Computed values

A full inhibitor layer of butanal (bound by butanal → C4H7O* + ½ H2) on clean Ru(0001) (1.57 nm² slab cell, inhibitor loading 3.8 molecules/nm²) was studied in r2SCAN+rVV10, where its mean length of the C-Ru bonds to the surface equals 2.32 Å, its mean length of the O-Ru bonds to the surface equals 2.18 Å, its mean Bader charge of a molecule's largest adsorbed fragment equals -0.63 e and its change in the cell's dipole moment from the uninhibited surface (positive if its positive end points outward) equals 1.15 e Å.